Simulation summary

With DFT (PBEsol), we obtain for ordered AlP0.2As0.8 in R3m (biaxial ε_∥ = +0.5%, (0001) plane) a low-frequency dielectric constant of 11.4.
Calculations on Zr2As3PS12 in Pm (shear strain of +2.25% between the [001] and [010] directions) with DFT (PBE) (remark: doubtful) yield a low-frequency dielectric constant of 12.5.
Calculations on wurtzite AlN (biaxial ε_∥ = +1%, (0001) plane) with DFT (r2SCAN) yield a low-frequency dielectric constant of 8.4. Measurements on unstrained AlN (wurtzite, P63mc) find a static permittivity of 8.5 (300 K).
Calculations on ScGaN2 in P3m1 (+2% biaxial strain in the (11-20) plane) with DFT (PBE) yield a low-frequency dielectric constant of 13.7.
With DFT (PBEsol), we obtain for Ba2ZrSnO6 in P4/mmm (biaxial ε_∥ = +1.2%, (001) plane) a low-frequency dielectric constant of 38.8.
With DFT (PBEsol), we obtain for Ca2TiSnO6 in I4/m a low-frequency dielectric constant of 52.6.
With DFT (PBEsol), we obtain for anatase TiO2 in I4_1/amd (biaxial ε_∥ = +2%, (001) plane) (remark: doubtful) a low-frequency dielectric constant of 84.7. Experimentally, unstrained TiO2 (anatase, I41/amd) has a static permittivity of 31 (298 K, at 1 MHz).
With DFT (PBE), we obtain for griceite (LiF) (under uniaxial strain of +0.5% in the [001] direction) a low-frequency dielectric constant of 10.4. In the lab, unstrained LiF (NaCl structure, Fm-3m) shows a static permittivity of 9.3 (single crystal, 298 K).